DFT (r2SCAN) predicts that the Cd2Zn2S3Te(11-20) surface [R3m, rhombohedral] (thickness t = 10.1 Å) has an ionization potential of 5.54 eV.
DFT (PBEsol) predicts that the Cu2HgGeS3Se(010) surface [Cm, monoclinic] (thickness t = 11.7 Å) has an ionization potential of 5.52 eV.
TASK gives the Cs4KAu5(110) surface [P4/mmm, tetragonal] (thickness t = 5.9 Å) an ionization potential of 3.28 eV.
hybrid DFT (HSE06) gives the Al2SbBi(110) surface [I-42d, tetragonal] (thickness t = 13.3 Å) an ionization potential of 4.92 eV.
DFT (PBEsol) gives the RbMnO4(001) surface [Pnma, orthorhombic] (thickness t = 7.6 Å) an ionization potential of 7.48 eV.
DFT (PBEsol) predicts that the (010) surface of HfVO4 [P21/c] (7.7 Å film) (remark: doubtful) has an ionization potential of 5.21 eV.
HSE12 gives a nanosheet of In5GaTeSe5 (remark: doubtful) an ionization potential of 6.37 eV.
hybrid DFT (HSE06) predicts that the NaO2Br(010) surface [P21/c, monoclinic] (thickness t = 17.0 Å) has an ionization potential of 5.47 eV.
SCAN+rVV10 gives a nanosheet of PtSSe [Cm, monoclinic] (thickness 1 layer) (remark: doubtful) an ionization potential of 6.64 eV.
HSEsol predicts that the InAl4As3Sb2(100) surface [C2, monoclinic] (thickness t = 14.1 Å) has an ionization potential of 5.39 eV.
optPBE-vdW predicts that a nanosheet of Hf2Zr2TiSe10 [Cm, monoclinic] (thickness 1 layer) has an ionization potential of 5.63 eV.
DFT (PBEsol) predicts that the (100) surface of ferruccite (NaBF4) [Cmcm] (3.4 Å film) has an ionization potential of 9.17 eV.
DFT (r2SCAN) gives the Mg3MoN3(001) surface [Cmcm, orthorhombic] (thickness t = 4.4 Å) an ionization potential of 2.97 eV.
DFT (LDA) predicts that a film with its surfaces parallel to the (100) planes of K2NaScF6 (about 12 Å thick, with bromine in place of the outermost fluorine) has an ionization potential of 7.59 eV.
DFT (r2SCAN) gives a nanosheet of Mo2STe3 [C2/m, monoclinic] (thickness 1 layer) (remark: doubtful) an ionization potential of 5.39 eV.
hybrid DFT (HSE06) gives the Cs2CeCl6(0001) surface [P-3m1, trigonal] (thickness t = 12.0 Å) an ionization potential of 7.86 eV.